1. Ba4CoNi3Ga8 (Cm): HSE N(E) within ~0.4 eV of EF 0.496 states/eV per atom
2. SrCu2Al3 (Cmcm): r2SCAN+SOC N(E) within ~0.4 eV of EF 0.216 states/eV per atom
3. ZnCr2Te4 (Fd-3m), neutral Zn_Cr center, simulation box of 28 atoms: r2SCAN+rVV10 N(E) within ~0.4 eV of EF 0.229 states/eV per atom, spin polarisation in the vicinity of the Fermi level 36.33 %, total magnetization of the cell 20.31 Bohr magnetons, highest spin magnetic moment among all atomic sites 3.248 Bohr magnetons
4. Ti4GeN2 (Cmcm), Pb_Ti center (14-fold site), site fraction 1/24: GGA-PBEsol N(E) within ~0.4 eV of EF 0.507 states/eV per atom